Calculated properties

RPBE energies in a Boltzmann average over cells with 0 to 3 CO gives Pt/Co/Ru(0001), 200 °C a CO coverage of 0.00 ML.
RPBE energies in a Boltzmann average over cells with 0 to 3 CO gives the Pt/Pd/Ir(111) surface (T = 110 °C) a CO coverage of 0.25 ML.
RPBE energies in a Boltzmann average over cells with 0 to 3 CO predicts that the Cu-on-Ir(111) slab (strain +2%, temperature 0 °C) has a CO coverage of 0.25 ML.
RPBE energies in a Boltzmann average over cells with 0 to 3 CO gives the Pt/Ni/Rh(111) surface (T = 150 °C) a CO coverage of 0.00 ML.
RPBE energies in a Boltzmann average over cells with 0 to 3 CO predicts that Ni3Ag/Ni(111) at +2% strain, 277 °C has a CO coverage of 0.27 ML.